[r2SCAN+D3(BJ)] Ti2CuAl3 (space group P63/mmc) (remark: doubtful: it includes the strain energy of another functional's geometry): formation energy = -0.45 eV/atom
[r2SCAN+D3(BJ)] MgZn2O3 (space group P-3m1), (11-20) surface, 6.0 Å film: ionization potential = 5.08 eV
[SevenNet-l3i5 (machine-learned potential)] InGa₂ intermetallic (space group #227), Sn_Ga, 1 in 16: substitution energy = 0.01 eV
[HSE06 hybrid DFT] BaSr2LaRuZnO8 (space group Amm2) (remark: doubtful: the cell and its end members may not have kept one structure): energy of mixing from Sr3LaRuZnO8 and Ba3LaRuZnO8 in the Amm2 structure = 3.568 meV/atom
[DFT (PBEsol)] yttrium cobalt aluminum carbide YCo₂AlC (space group #63): formation energy = -0.43 eV/atom
[DFT-LDA] AuAgIn₄ intermetallic (space group #123), (101) surface plane, 11.3 Å film (remark: doubtful: it includes the strain energy of another functional's geometry): surface energy = 0.76 J/m2
[r2SCAN+rVV10] CrIr₃ intermetallic (space group #221): magnetic moment = 0.34 μB/atom
[rev-vdW-DF2] rubidium palladium fluoride Rb₂PdF₆ (space group #225), (111) surface plane, 9.9 Å film (remark: doubtful: it includes the strain energy of another functional's geometry): surface energy = 0.18 J/m2
[optB88-vdW] La₆SbAs₂Br₆ (space group #162): density of states within about 0.4 eV of the Fermi level = 0.391 states/eV per atom
[BEEF-vdW] iron cobalt germanide Fe₅CoGe₆ (space group #10) (remark: doubtful: the result may owe much to the strain of another method's geometry): largest spin moment on one atom = 1.623 μB
[r2SCAN+D3(BJ)] HfSnSe₂Te₂ (space group #164): lattice constant a = 3.892 Å, lattice constant c = 12.97 Å
[MACE-MPA-0 (machine-learned potential)] BaAu₂GaAl intermetallic (space group #129), (100) surface plane, 4.6 Å film: surface energy = 0.58 J/m2